First-principles data

dissociation of adsorbed BH3 into adsorbed BH2 and H on O-precovered Ru(0001) (11.8 O atoms per nm²), surface cell area 1.02 nm²
functional: r2SCAN+rVV10//rev-vdW-DF2
remark: the same calculation in rev-vdW-DF2 missed its lab check on clean surfaces' barriers
transition-state energy relative to the adsorbed reactant: 0.14 eV
reverse activation energy relative to the separately adsorbed products: 0.19 eV
ΔE_TS relative to the clean surface (gas-phase reference for both): 1.43 eV

dissociation of adsorbed H2O into adsorbed OH and H on Rh(211) with 1.7 preadsorbed Cp ligands per nm², surface cell area 1.78 nm²
functional: rev-vdW-DF2
remark: this method missed its lab check on clean surfaces' barriers; the search may have missed a lower arrangement of the layer
transition-state energy relative to the adsorbed reactant: 0.70 eV
reverse activation energy relative to the separately adsorbed products: 1.20 eV